Simulation summary

When gaseous InEt (name: ethylindium) is calculated with ωB97M-V//ωB97X-D3(BJ) (remark: not checked against measurements), the VIE is 7.24 eV, the AIE is 6.96 eV and the electron affinity (vertical) is 0.10 eV.